DFT results

r2SCAN+rVV10 gives trigonal InGaAl2Cl8 in P-3m1, No. 164 a n(In 5s) per atom summed over filled states of 2.0, a mean energy of the filled indium 5s states measured from the valence band edge of -1.39 eV, a n(In 5p) per atom summed over filled states of 0.6, a n(Ga 4s) per atom summed over filled states of 1.9, a mean energy of the filled gallium 4s states measured from the valence band edge of -2.60 eV and a n(Ga 4p) per atom summed over filled states of 0.7.
r²SCAN predicts that La2Pd4Cu3 in Cmce has a n(Cu 3d) per atom summed over filled states of 9.7 and a copper 3d band centre (filled states only, Fermi level at zero) of -2.71 eV.
r²SCAN gives rhombohedral Ba6Ca7 in R-3m, No. 166 a n(Ba 5p) per atom summed over filled states of 6.0 and a barium 5p band centre (filled states only, Fermi level at zero) of -14.72 eV.
r²SCAN gives orthorhombic LuCu3Al2 in Cmmm, No. 65 a n(Al 3p) per atom summed over filled states of 2.7 and an aluminum 3p band centre (filled states only, Fermi level at zero) of -3.41 eV.
r²SCAN predicts that monoclinic In16Sn12Bi in Cm, No. 8 has a n(Sn 5p) per atom summed over filled states of 2.4, a tin 5p band centre (filled states only, Fermi level at zero) of -2.96 eV, a n(Bi 6s) per atom summed over filled states of 1.8, a bismuth 6s band centre (filled states only, Fermi level at zero) of -10.85 eV, a n(Bi 6p) per atom summed over filled states of 3.2 and a bismuth 6p band centre (filled states only, Fermi level at zero) of -2.77 eV.
r²SCAN predicts that Y2Rh3Sb in P63/mmc has a n(Y 4d) per atom summed over filled states of 2.1, an yttrium 4d band centre (filled states only, Fermi level at zero) of -2.36 eV, a n(Rh 4d) per atom summed over filled states of 8.4, a rhodium 4d band centre (filled states only, Fermi level at zero) of -2.42 eV, a n(Sb 5s) per atom summed over filled states of 1.4 and an antimony 5s band centre (filled states only, Fermi level at zero) of -10.59 eV.
r2SCAN+rVV10 predicts that rhombohedral NiGaTe in R-3m, No. 166 has a n(Ni 3d) per atom summed over filled states of 8.9, a nickel 3d band centre (filled states only, Fermi level at zero) of -2.16 eV, a n(Ga 4s) per atom summed over filled states of 1.2, a gallium 4s band centre (filled states only, Fermi level at zero) of -6.90 eV, a n(Ga 4p) per atom summed over filled states of 2.2 and a n(Te 5s) per atom summed over filled states of 1.8.
r²SCAN predicts that monoclinic NbVGe4 in C2/m, No. 12 has a n(Ge 4p) per atom summed over filled states of 2.7 and a germanium 4p band centre (filled states only, Fermi level at zero) of -3.58 eV.
r²SCAN gives monoclinic Cs3K2IrO6 in C2/m, No. 12 a n(Cs 5p) per atom summed over filled states of 5.9, a cesium 5p band centre (filled states only, Fermi level at zero) of -8.77 eV, a n(K 3p) per atom summed over filled states of 5.9, a potassium 3p band centre (filled states only, Fermi level at zero) of -13.21 eV, a n(Ir 5d) per atom summed over filled states of 5.9 and an iridium 5d band centre (filled states only, Fermi level at zero) of -5.47 eV.
r²SCAN gives triclinic LaIrO5 in P-1, No. 2 a n(O 2p) per atom summed over filled states of 4.7 and an oxygen 2p band centre (filled states only, Fermi level at zero) of -2.98 eV.
r2SCAN+rVV10 gives tetragonal SrCaSe2 in P4/mmm, No. 123 a n(Se 4p) per atom summed over filled states of 5.5 and a mean energy of the filled selenium 4p states measured from the valence band edge of -1.35 eV.
r²SCAN gives hexagonal Hf3Cu4Sn2 in P-62m, No. 189 a n(Hf 5d) per atom summed over filled states of 3.2, a hafnium 5d band centre (filled states only, Fermi level at zero) of -2.46 eV, a n(Cu 3d) per atom summed over filled states of 9.7, a copper 3d band centre (filled states only, Fermi level at zero) of -3.41 eV, a n(Sn 5s) per atom summed over filled states of 1.3 and a tin 5s band centre (filled states only, Fermi level at zero) of -8.61 eV.
r²SCAN gives orthorhombic ScCoGe in Pnma, No. 62 a n(Ge 4p) per atom summed over filled states of 3.3 and a germanium 4p band centre (filled states only, Fermi level at zero) of -3.28 eV.
r²SCAN predicts that monoclinic La4Ru2In5 in P2/m, No. 10 has a n(La 5d) per atom summed over filled states of 2.2, a lanthanum 5d band centre (filled states only, Fermi level at zero) of -2.02 eV, a n(La 4f) per atom summed over filled states of 0.2, a lanthanum 4f band centre (filled states only, Fermi level at zero) of -1.33 eV, a n(Ru 4d) per atom summed over filled states of 7.4 and a ruthenium 4d band centre (filled states only, Fermi level at zero) of -1.76 eV.
r²SCAN predicts that trigonal Y3GeSe2 in P-3m1, No. 164 has a n(Y 4d) per atom summed over filled states of 2.0, a n(Ge 4s) per atom summed over filled states of 1.3, a germanium 4s band centre (filled states only, Fermi level at zero) of -8.22 eV, a n(Ge 4p) per atom summed over filled states of 3.3, a germanium 4p band centre (filled states only, Fermi level at zero) of -1.80 eV and a n(Se 4p) per atom summed over filled states of 4.7.
r²SCAN gives Sc4PdAgZn2 in R-3m a n(Zn 3d) per atom summed over filled states of 9.9 and a zinc 3d band centre (filled states only, Fermi level at zero) of -7.32 eV.
r²SCAN predicts that rhombohedral Sr3Zr2Nb2O12 in R-3m, No. 166 has a n(Zr 4d) per atom summed over filled states of 1.8, a mean energy of the filled zirconium 4d states measured from the valence band edge of -3.06 eV, a n(Nb 4d) per atom summed over filled states of 2.5, a mean energy of the filled niobium 4d states measured from the valence band edge of -3.78 eV, a n(O 2p) per atom summed over filled states of 5.0 and a mean energy of the filled oxygen 2p states measured from the valence band edge of -2.10 eV.
r2SCAN+rVV10 gives orthorhombic K8As2Po in Immm, No. 71 a n(K 3p) per atom summed over filled states of 6.0, a mean energy of the filled potassium 3p states measured from the valence band edge of -14.92 eV, a n(As 4s) per atom summed over filled states of 1.8, a mean energy of the filled arsenic 4s states measured from the valence band edge of -8.41 eV, a n(As 4p) per atom summed over filled states of 4.8 and a mean energy of the filled arsenic 4p states measured from the valence band edge of -0.31 eV.
r²SCAN gives orthorhombic Y2PtCuAl4 in Amm2, No. 38 a n(Y 4d) per atom summed over filled states of 2.2, an yttrium 4d band centre (filled states only, Fermi level at zero) of -2.45 eV, a n(Pt 5d) per atom summed over filled states of 9.0, a platinum 5d band centre (filled states only, Fermi level at zero) of -4.35 eV, a n(Cu 3d) per atom summed over filled states of 9.7 and a copper 3d band centre (filled states only, Fermi level at zero) of -3.85 eV.
r²SCAN predicts that orthorhombic Sc3PdGa2AlGe2 in Amm2, No. 38 has a n(Ga 4p) per atom summed over filled states of 2.4, a gallium 4p band centre (filled states only, Fermi level at zero) of -3.97 eV, a n(Al 3p) per atom summed over filled states of 2.3, an aluminum 3p band centre (filled states only, Fermi level at zero) of -4.22 eV, a n(Ge 4s) per atom summed over filled states of 1.3 and a germanium 4s band centre (filled states only, Fermi level at zero) of -9.52 eV.
r2SCAN+U gives AgCuCo2F8 in Cmmm a n(Ag 4d) per atom summed over filled states of 9.5, a silver 4d band centre (filled states only, Fermi level at zero) of -2.21 eV, a n(Cu 3d) per atom summed over filled states of 9.0, a copper 3d band centre (filled states only, Fermi level at zero) of -3.13 eV, a n(Co 3d) per atom summed over filled states of 7.1 and a cobalt 3d band centre (filled states only, Fermi level at zero) of -2.73 eV.
r2SCAN+rVV10 gives C4H14N2O11S2U in C2/c a n(U 5f) per atom summed over filled states of 2.6, a mean energy of the filled uranium 5f states measured from the valence band edge of -1.72 eV, a n(C 2p) per atom summed over filled states of 2.9, a mean energy of the filled carbon 2p states measured from the valence band edge of -4.67 eV, a n(O 2p) per atom summed over filled states of 4.8 and a mean energy of the filled oxygen 2p states measured from the valence band edge of -2.64 eV.
r²SCAN gives Sc6CS3 in P21/c a n(Sc 3d) per atom summed over filled states of 1.9, a scandium 3d band centre (filled states only, Fermi level at zero) of -2.24 eV, a n(C 2p) per atom summed over filled states of 3.5, a carbon 2p band centre (filled states only, Fermi level at zero) of -2.66 eV, a n(S 3p) per atom summed over filled states of 4.7 and a sulfur 3p band centre (filled states only, Fermi level at zero) of -5.34 eV.
r2SCAN+rVV10 predicts that orthorhombic PaSe5 in Cmcm, No. 63 has a n(Pa 6d) per atom summed over filled states of 2.8, a n(Pa 5f) per atom summed over filled states of 1.6, a protactinium 5f band centre (filled states only, Fermi level at zero) of -2.09 eV, a n(Se 4p) per atom summed over filled states of 4.1 and a selenium 4p band centre (filled states only, Fermi level at zero) of -3.31 eV.
r²SCAN predicts that tetragonal MoNi5Zn4 in P4/mmm, No. 123 has a n(Mo 4d) per atom summed over filled states of 5.3, a molybdenum 4d band centre (filled states only, Fermi level at zero) of -2.94 eV, a n(Ni 3d) per atom summed over filled states of 9.0, a nickel 3d band centre (filled states only, Fermi level at zero) of -1.87 eV, a n(Zn 3d) per atom summed over filled states of 10 and a zinc 3d band centre (filled states only, Fermi level at zero) of -7.45 eV.
r²SCAN gives tetragonal Sr2AgIn7 in P-4m2, No. 115 a n(Ag 4d) per atom summed over filled states of 9.8, a silver 4d band centre (filled states only, Fermi level at zero) of -4.91 eV, a n(In 5s) per atom summed over filled states of 1.1, an indium 5s band centre (filled states only, Fermi level at zero) of -5.90 eV, a n(In 5p) per atom summed over filled states of 2.4 and an indium 5p band centre (filled states only, Fermi level at zero) of -2.87 eV.
r2SCAN+rVV10 gives monoclinic C8H7N3O3 in Cc, No. 9 a n(C 2p) per atom summed over filled states of 2.6, a mean energy of the filled carbon 2p states measured from the valence band edge of -5.19 eV, a n(H 1s) per atom summed over filled states of 0.7, a mean energy of the filled hydrogen 1s states measured from the valence band edge of -6.29 eV, a n(O 2p) per atom summed over filled states of 4.4 and a mean energy of the filled oxygen 2p states measured from the valence band edge of -3.88 eV.
r²SCAN predicts that ZrTiCuZn in Pma2 has a n(Zn 3d) per atom summed over filled states of 9.9 and a zinc 3d band centre (filled states only, Fermi level at zero) of -7.32 eV.
r2SCAN+rVV10 gives triclinic C9H13Cl2N3O4PtS in P-1, No. 2 a n(Cl 3p) per atom summed over filled states of 5.5 and a mean energy of the filled chlorine 3p states measured from the valence band edge of -2.26 eV.
r²SCAN predicts that tetragonal Hf5VSi4 in P4/m, No. 83 has a n(Hf 5d) per atom summed over filled states of 3.2, a hafnium 5d band centre (filled states only, Fermi level at zero) of -2.24 eV, a n(V 3d) per atom summed over filled states of 3.8, a vanadium 3d band centre (filled states only, Fermi level at zero) of -1.48 eV, a n(Si 3p) per atom summed over filled states of 3.0 and a silicon 3p band centre (filled states only, Fermi level at zero) of -3.44 eV.
r²SCAN gives cubic HfCo4In in F-43m, No. 216 a n(In 5p) per atom summed over filled states of 2.8 and an indium 5p band centre (filled states only, Fermi level at zero) of -3.68 eV.
r²SCAN predicts that monoclinic Sr6ZnOs2O12 in C2/m, No. 12 has a n(Zn 3d) per atom summed over filled states of 9.9, a mean energy of the filled zinc 3d states measured from the valence band edge of -5.06 eV, a n(Os 5d) per atom summed over filled states of 5.3, a mean energy of the filled osmium 5d states measured from the valence band edge of -4.47 eV, a n(O 2p) per atom summed over filled states of 5.2 and a mean energy of the filled oxygen 2p states measured from the valence band edge of -3.21 eV.